Calculated properties

Within HSE06 on r2SCAN geometries, an O atom (bonded to 1 Ga and 3 Zn; 2.21 Å from the defect) at interstitial H (charge -1; as a hydroxyl; nearest metals Ga at 2.4 Å, Ga at 2.6 Å, Zn at 2.6 Å, Zn at 2.8 Å and Zn at 3.0 Å) in amorphous gallium zinc oxide with an atomic Ga:Zn ratio of 1:2 (remark: such values missed their lab check; a learned potential made the glass; metals trap two of the electrons, and in HSE06 such forms are almost never as stable as charge +1) is found to have a quadrupole coupling C_Q of ¹⁷O of -2.65 MHz.